Simulation summary

Compound & Symmetry & Method & Result \\
\hline
monoclinic NaIrSeS & Cm & r²SCAN+SOC & atomic volume 19.2 Å³/atom \\
monoclinic Ta₃GeAs₅ & C2 & PET-OMat-S (machine-learned potential) & formation enthalpy -0.13 eV per atom \\